Co2Si (Fm-3m), on the lattice of Ir2Si by r2SCAN meta-GGA -> net spin moment 0.50 μB per atom
Cs3LaIn2S6 (Cm) by HSE06 hybrid DFT -> calculated minimum direct band gap 2.980 eV, hole effective mass m_h* harmonically averaged over directions 1.464 m₀
YCuGa2Al4 (P4/mmm) by HSE06 hybrid DFT -> calculated band gap 0.00 eV
Tl2MgF4 (I4/mmm) by HSEsol -> conduction-band effective mass 0.41 m₀
Sr6Ag3AlSn2 (C2) by r2SCAN meta-GGA -> electronic DOS in a window of about ±0.4 eV centered on the Fermi energy 0.636 states/eV per atom
Ti3Ru (Cmcm) by DFT (PBEsol) (remark: without LO-TO splitting) -> top zone-centre optical mode 308 cm-1
ordered Cs0.5Rb0.5VN2 (F-43m), +1% uniaxial strain along [110] by DFT-LDA -> elastic strain energy 0.624 meV per atom, stress along the uniaxial loading direction (positive for tension) 1.161 GPa
CoCuAl2 (Cmme) by DFT (PBEsol) -> electronic DOS in a window of about ±0.2 eV centered on the Fermi energy 0.114 states/eV per atom, Voigt–Reuss–Hill shear modulus 93.17 GPa, Young's modulus E in the Hill approximation 234.2 GPa, Poisson's ratio (Voigt–Reuss–Hill average) 0.257, polycrystalline longitudinal elastic wave velocity v_l 6.861 km s⁻¹, shear sound speed (polycrystalline) 3.926 km s⁻¹